DFT results

Calculations on the reaction 2 Rh(acac)3(g) + 9 Al(N(CH3)2)3(g) + 15/2 H2(g) → Rh2Al9(s) + 6 CH3CHCH2(g) + 27 CH3NCH2(g) + 6 C2H4(g) + 12 H2O(g) (acac: acetylacetonate) with rev-vdW-DF2 (remark: this method missed its lab check, putting depositions too far uphill) yield a ΔE_elec of reaction of 31.30 eV, a free energy of reaction, ΔG_r, at 200 °C and a partial pressure of 1 bar for each gas of 2.42 eV, a free energy of reaction, ΔG_r, at 300 °C and a partial pressure of 1 bar for each gas of -3.17 eV and a free energy of reaction, ΔG_r, at 400 °C and a partial pressure of 1 bar for each gas of -8.71 eV.